First-principles data

When InCuGeSe4 (tetragonal) is measured, the band gap is 1.26 eV.
Task: estimate the DFT-HSE06 result for tetragonal InCuGeSe₄ in I4̄, tetragonal.
Answer: computed minimum vertical gap between the valence and conduction bands 1.74 eV and computed SOC-corrected band gap 1.63 eV

Q: What does DFT-r2SCAN give for tetragonal Ir₅Fe₁₁ in P4/mmm, tetragonal?
A: The enthalpy of formation is -0.17 eV per atom.

Q: What does r2SCAN+rVV10 give for cubic Be₇Cd₂₄CuSe₃₂ in P4̄3m, cubic (remark: the magnetic order is undecided)?
A: The total magnetic moment per atom is 0.02 μB per atom.

Task: estimate the DFT-r2SCAN result for the (112) surface of monoclinic Ti₅N₂ in C2/c, monoclinic.
Answer: surface energy γ 2.27 J/m^2

Task: estimate the r2SCAN+rVV10 result for GeNbSe6 in P-1.
Answer: mean atomic volume 23.4 Å³ per atom

Task: estimate the DFT-HSE06 result for CaPrCrO4 in Cmc21 (remark: 4f levels left out).
Answer: computed minimum vertical gap between the valence and conduction bands 4.36 eV

Task: estimate the DFT-HSE06 result for tetragonal CdMgGe₂P₄ in I4̄, tetragonal.
Answer: computed minimum vertical gap between the valence and conduction bands 2.15 eV

Q: What does DFT-r2SCAN give for a dilute V solute in Ta5B6 in Cmmm?
A: The solution energy of V is -1.19 eV, the dissolution energy of vanadium at saturation is 0.24 eV and the V solute misfit volume ΔV is -3.8 Å^3.

Task: estimate the the study of doping limits (r2SCAN, against HSE06's band edges) result for Ag2GeS3 in Cmc21.
Answer: Fermi-level limit for hole doping, measured upward from the top of the valence band -0.18 eV

In the lab, K2MoO4 (C2/m) shows a density of 3.105 g/cm³ (monoclinic, X-ray powder diffraction).
Q: What does DFT-r2SCAN give for K2MoO4 in C2/m?
A: The calculated density is 3.12 g/cc, the energy relative to the most stable decomposition products is -135 meV/atom and the cohesive energy (E_coh) is 4.95 eV per atom.

Q: What does r2SCAN, against HSE06's band edges give for the Cr_Ge defect in α-Ga₄GeO₈ in C2/m, monoclinic?
A: The EC − ED is 2.87 eV, the acceptor transition level relative to the valence band maximum is 2.76 eV and the deepest defect level measured from the nearest band edge is 1.49 eV.

Q: What does DFT-HSE06 give for tetragonal Ag₄SiO₄ in P4₂/n, tetragonal?
A: The computed minimum vertical gap between the valence and conduction bands is 2.27 eV, the computed SOC-corrected band gap is 1.98 eV, the calculated density is 6.36 g/cc and the energy relative to the most stable decomposition products is 4 meV/atom.

Q: What does the study of a defect (r2SCAN, against HSE06's band edges, with one trapped carrier's self-interaction removed) give for the Zn_In defect in cubic In₄GeS₄ in Pa3̄, cubic?
A: The defect formation energy E_f (EF at midgap, most favorable chemical potentials) is 1.29 eV.

Q: What does r2SCAN+rVV10 give for tetragonal Au₄Cr in I4/m, tetragonal?
A: The total magnetic moment per atom is 0.00 μB per atom.

Q: What does r2SCAN+rVV10 give for the (001) surface of BiSnSe2F in P4/nmm?
A: The surface energy γ is 0.30 J/m^2.

Q: What does r2SCAN+rVV10 give for Pd3Se8 in R-3?
A: The elongation of the Wulff polyhedron is 1, the equilibrium crystal shape (ECS) flatness is 1.02, the dominant facet family's share of the equilibrium crystal shape (ECS) area is 66 %, the weighted surface energy of the Wulff shape is 0.482 J/m^2, the 5 nm particle formation energy is -0.161 eV per atom and the degree of sphericity of the equilibrium crystal habit is 0.91.